DFT results

ordered Sn0.5Ge0.5S in Pmn2_1, no. 31, +3% shear, axes [001] and [010] by rev-vdW-DF2 → theoretical lowest direct bandgap 1.107 eV